| crystal | case | functional | remark | ⁶⁷Zn quadrupole coupling C_Q (eQV_zz/h) [MHz] |
|---|---|---|---|---|
| amorphous InGaZnO4 of low density (5.53 g/cm³) | Zn atom (bonded to 5 O; 3.94 Å from the defect) at an O vacancy holding one H (charge -1; as H on metal; the missing O was bonded to 2 In and 1 Ga; nearest metals In at 1.4 Å, In at 2.1 Å, Ga at 2.7 Å, Ga at 3.2 Å and Zn at 3.2 Å) | LAK on r²SCAN geometries | such values missed their lab check; a learned potential made the glass; it may ionize in a larger cell; metals trap two of the electrons, and in HSE06 such forms are almost never as stable as charge +1 | 13.5 |